formula, space group, case, method, remark, surface energy γ [J m⁻²]
rhombohedral TaLi2SbO6, R-3, "(11-20) surface, 5.2 Å film", MACE-MPA-0+D3(BJ) (machine-learned potential), -, 1.21
monoclinic VTiGeSi3, C2, "(100) surface, 8.3 Å film", PBE, -, 1.73
TiAu2, I4/mmm, "(001) surface, 16.9 Å film", PBEsol, -, 1.96
hexagonal mercuric sulfide, P63mc, "(10-10) surface, 3.6 Å film", LDA, doubtful: it includes the strain energy of another functional's geometry, 0.48
InAlAsSb, R3m, "(11-20) surface, 6.5 Å film", MACE-MPA-0 (machine-learned potential), -, 0.36
trigonal CuLiClBr, P3m1, "(11-20) surface, 9.7 Å film", WC, doubtful: it includes the strain energy of another functional's geometry, 0.14
FeTeS, Pmn21, "(100) surface, 3.6 Å film", revTPSS, doubtful: it includes the strain energy of another functional's geometry, 0.89
B1 zirconium mononitride, -, "(001) surface, 20.5 Å film", PW91, doubtful: it includes the strain energy of another functional's geometry, 1.35
orthorhombic MoWTa, Fmm2, "(100) surface, 6.4 Å film", PBE, doubtful: it includes the strain energy of another functional's geometry, 3.60
rhombohedral SnBeAs2, R3m, "(11-20) surface, 8.0 Å film", SCAN, doubtful: it includes the strain energy of another functional's geometry, 0.70
NiAs-type lanthanum monoiodide, -, "(11-20) surface, 6.0 Å film", PET-OMat-S (machine-learned potential), -, 0.48
anatase hafnia, -, "(001) surface, 13.1 Å film", PBE, doubtful: it includes the strain energy of another functional's geometry, 1.21